Simulation summary

[r²SCAN+U and HSE06] CsMn(CN)3 (Fm-3m, No. 225): highest polar LO phonon frequency = 2111 cm^-1
[r2SCAN] KCd(NO2)3 (R3, No. 146): highest polar LO phonon frequency = 1396 cm^-1
[r2SCAN] durangite (NaAl(AsO4)F): highest polar LO phonon frequency = 966 cm^-1
[r2SCAN] BaCaO2 (Pnma): highest polar LO phonon frequency = 506 cm^-1
[r²SCAN and HSE06] Ba3Ir2O9 (R-3c, No. 167): highest polar LO phonon frequency = 749 cm^-1
[r2SCAN] lead tetragermanate (C2, No. 5): highest polar LO phonon frequency = 947 cm^-1
[r2SCAN] potassium heptafluoroprotactinate(V) (C2/c, No. 15): highest polar LO phonon frequency = 543 cm^-1
[r2SCAN] La2B8O15 (P2/c, No. 13): highest polar LO phonon frequency = 1345 cm^-1